According to r²SCAN+rVV10, Fm-3m silver(110) on top of Pnma praseodymium scandate (001) (remark: this method failed a lab check: work of separation) has an ideal work of separation of 0.995 J/m². At the r²SCAN+rVV10 level, Cmce Ba2PdF6(100) on top of Pm-3m rubidium calcium fluoride (100) shows an ideal work of separation of 0.911 J/m², a shortest nearest-neighbour distance across the interface of 2.19 Å and an interface dipole potential step ΔV of 1.21 eV. According to r²SCAN+rVV10, Pm-3m cobalt aluminide (110) on top of Fm-3m lanthanum monosulfide (100) has an ideal work of separation of 2.15 J/m², a shortest nearest-neighbour distance across the interface of 2.69 Å and an interfacial contact potential of 2.95 eV. At the r²SCAN+rVV10 level, Fm-3m NbN(100) on Cmcm TiSi2(010) shows an ideal work of separation of 2.83 J/m², a shortest nearest-neighbour distance across the interface of 1.84 Å and an interfacial contact potential of -0.948 eV.